- cinnabar (HgS) (P3221), Au on Hg's site: r2SCAN+rVV10, against HSE06's band edges donor depth below E$_c$ 1.62 eV, acceptor charge transition level referenced to the VBM 0.76 eV, depth of the deepest CTL from the closest band edge 0.76 eV